Simulation summary

At the TM level, a sheet of InS shows an IP of 6.37 eV.

At the r2SCAN+D3(BJ)-ATM level, a 2D sheet of CdV2Br6 in C2/m (1 layer) (remark: not the ground state) shows an IP of 5.36 eV.

According to HSE, a P_S⁰ center in a sheet of ZnYPS (32-atom cell) (remark: doubtful) has an IP of 6.49 eV.

At the r2SCAN+rVV10 level, Zn2Hg2CdSe5 (11-20) in R3m (8.4 Å film) shows an IP of 5.82 eV.

According to optB86b-vdW, Cu2MgSe2 (11-20) in R-3m (15.7 Å film) has an IP of 5.05 eV.

At the r2SCAN+D3(BJ) level, ilmenite TiMgO3 (10-11) (8.3 Å film) shows an IP of 6.43 eV.

According to DFT-LDA, a 2D sheet of ordered GaTe0.5S0.5 in C2/m (1 layer) has an IP of 5.63 eV.

According to r2SCAN+rVV10, the (001) surface of TlPO3 in P21/c (6.0 Å film) has an IP of 6.96 eV.

According to HISS, AcSCl (110) in F-43m (17.2 Å film) has an IP of 5.94 eV.

At the HSE level, the (11-20) surface of Hf2PtNiSi2 in R3m (8.3 Å film) shows an IP of 4.15 eV.

According to HSE, Bi2Sr3 (0001) in R-3c (10.8 Å film) has an IP of 2.28 eV.

According to r²SCAN, SrSeO3 (100) in P2_1/m (4.2 Å film) has an IP of 5.72 eV.